With hybrid DFT (HSE06), we obtain for RaVF6 (C2/m) a calculated VBM–CBM gap of 3.2 eV.

With hybrid DFT (HSE06), we obtain for Ti2S3 (R-3c) a calculated VBM–CBM gap of 0.0 eV.

Calculations on ScCrAsO6 (P42nm) with r2SCAN+U yield a calculated VBM–CBM gap of 0.3 eV.

Calculations on FeTi(PO4)2 (P21/m) with hybrid DFT (HSE06) yield a calculated VBM–CBM gap of 2.1 eV.

Calculations on Rb4Pu3SnTe8 (R-3m) with hybrid DFT (HSE06) yield a calculated VBM–CBM gap of 0.0 eV.

Calculations on LaPd3O4 (Pm-3n) with hybrid DFT (HSE06) yield a calculated VBM–CBM gap of 0.0 eV.

Calculations on LaYCuGa (F-43m) with DFT (r2SCAN) yield a calculated VBM–CBM gap of 0.0 eV.

With hybrid DFT (HSE06), we obtain for BiSe2 (C2/m) a calculated VBM–CBM gap of 0.8 eV.

With hybrid DFT (HSE06), we obtain for Nb4Co5As5 (I-4) a calculated VBM–CBM gap of 1.8 eV.

Calculations on NaCa2AsO (P4/mmm) with hybrid DFT (HSE06) yield a calculated VBM–CBM gap of 1.7 eV.

With DFT (r2SCAN), we obtain for TiZn7 (R-3m) a calculated VBM–CBM gap of 0.0 eV.

With DFT (r2SCAN), we obtain for Ti4ZnSnC2 (P-6m2) a calculated VBM–CBM gap of 0.0 eV.

With GW (G0W0 from r2SCAN), we obtain for V2O5 (Cmcm) a calculated VBM–CBM gap of 3.9 eV. Experiment gives V2O5 (Pmmn) a band gap of 2.1 eV.

Calculations on Sr2BiIrO6 (P21/c) with hybrid DFT (HSE06) yield a calculated VBM–CBM gap of 0.8 eV.

Calculations on UTe2Cl2 (C2/m) with hybrid DFT (HSE06) yield a calculated VBM–CBM gap of 0.5 eV.

Calculations on LiTlY2S4 (Cmcm) with DFT (r2SCAN) yield a calculated VBM–CBM gap of 1.9 eV.

Calculations on K3LuSi3O9 (Pmn21) with hybrid DFT (HSE06) yield a calculated VBM–CBM gap of 5.5 eV.

With hybrid DFT (HSE06), we obtain for K3U2VTe6 (C2/m) a calculated VBM–CBM gap of 0.6 eV.

Calculations on AgBi2S3F (P21/m) with hybrid DFT (HSE06) yield a calculated VBM–CBM gap of 1.5 eV.

With DFT (r2SCAN), we obtain for CeFe2Ge2 (I4/mmm) a calculated VBM–CBM gap of 0.0 eV. Experiment gives CeFe2Ge2 (I4/mmm) a band gap of 0 eV (ThCr2Si2 type, a metal, no gap).

With DFT (r2SCAN), we obtain for ZrNbCo (Fmmm) a calculated VBM–CBM gap of 0.0 eV.

Calculations on LiMgSbO4 (Imma) with hybrid DFT (HSE06) yield a calculated VBM–CBM gap of 4.4 eV.

With DFT (r2SCAN), we obtain for HfTi3Nb2 (C2/m) a calculated VBM–CBM gap of 0.0 eV.

With DFT (r2SCAN), we obtain for Ba2Pt(OH)8 (Pbca) a calculated VBM–CBM gap of 3.0 eV.

Calculations on KSiF5 (Imm2) with hybrid DFT (HSE06) yield a calculated VBM–CBM gap of 9.1 eV.

Calculations on NaSn4(PO4)3 (R3c) with DFT (r2SCAN) yield a calculated VBM–CBM gap of 4.2 eV.

Calculations on Li2FeAlO4 (Pc) with hybrid DFT (HSE06) yield a calculated VBM–CBM gap of 4.8 eV.

With DFT (r2SCAN), we obtain for AgInGa2 (C2/m) a calculated VBM–CBM gap of 0.0 eV.

Calculations on Pd5PtCu6 (C2/m) with DFT (r2SCAN) yield a calculated VBM–CBM gap of 0.0 eV.

With hybrid DFT (HSE06), we obtain for Sr2MnSbO6 (I4/m) a calculated VBM–CBM gap of 2.0 eV.

With hybrid DFT (HSE06), we obtain for Cr3S4-type Co3Se4 a calculated VBM–CBM gap of 0.2 eV.

Calculations on CCl2F2 (Fdd2) with hybrid DFT (HSE06) yield a calculated VBM–CBM gap of 7.3 eV.